In₂Ni₈P (P4/mmm)
functional: r2SCAN
unscreened plasma energy of free electrons: 2.77 eV
least unscreened plasma energy over polarisations: 2.33 eV
lowest plasmon: 16.15 eV
plasmonic quality −ε1/ε2 at 633 nm: 0.51
sunlight absorbed by an opaque piece: 36 %
daylight through a 10 nm film: 27 %

HfTlCsF₆ (P312)
functional: r2SCAN
field gradient Vzz (Cs): 2.35 ×10²¹ V/m²
field gradient's asymmetry (Cs): 0.00
quadrupole coupling size (Cs): 0.195 MHz
highest NQR line (Cs): 0.042 MHz
field gradient Vzz (Tl): 9.00 ×10²¹ V/m²
field gradient's asymmetry (Tl): 0.00

Fe₂CuSr₃O₉ (P-3m1)
functional: r2SCAN+U
mean interband ε2 from 800 to 2500 nm: 7.2

W₂TiScC₃ (Cm)
functional: r2SCAN
absorption of a small sphere in water (400 to 700 nm): 13 μm²/μm³
absorption of a small sphere in water (700 to 1350 nm): 5.4 μm²/μm³